{"compound": "α-cristobalite SiO2(101) surface with 4.9 single silanol groups per nm²", "system": "band of the Mo-C stretch of CH3 bonded to Mo (one mode per cell) at the reacting site after the step O-MoCl4* + AlMe3 → O-MoMeCl3* + AlMe2Cl (earlier: MoCl5 binds at O-H and loses Cl as HCl), simulation cell of 1.6 nm²", "method": "r2SCAN+rVV10", "remark": "not checked against measurements; the product may have lower forms", "infrared intensity (per cell, field normal to the surface) [km/mol]": 11}